Simulation summary

SCAN+rVV10 run on W4Mo4SeSTe14 (space group P1) (remark: doubtful: it includes the strain energy of another functional's geometry) finished: excess enthalpy over a mechanical mixture of Cm W2Mo2SeTe7 and Cm W2Mo2STe7 = -0.341 meV/atom